Compound & Space group & Functional & Incompressibility [GPa] \\
\hline
CsC4O3N2H4I & P-1 & DFT-r2SCAN & 12 \\